When CuGeP2 (I-42d) is calculated with DFT (LDA) (remark: without LO-TO splitting), the highest Γ-point phonon frequency is 367 cm-1.